Calculated properties

hexagonal lanthanum(III) oxide, V_O–H_i pair, charge -3, spin 1, on the O site with 4 La at a mean 2.39 Å, about C3v symmetry, nucleus: La with 6 O at 2.41 to 2.87 Å, 3.71 Å from the atom with the most spin by PBEsol on HSE06 geometries (remark: hardly checked against measurements for such a metal; not fully relaxed; the orbital term is left out, and may be large; the isotropic part lacks core polarization) -> ¹³⁹La isotropic hyperfine coupling constant -49.5 MHz, anisotropic HF constant b of ¹³⁹La (defined by A∥ = a + 2b) 0.32 MHz